Formula; Symmetry; Functional; Remark; Harmonic mean of the directional hole effective masses [m_0]
cubic Cl6 Cs2 Si1; Fm-3m, no. 225; MVS; doubtful; 2.852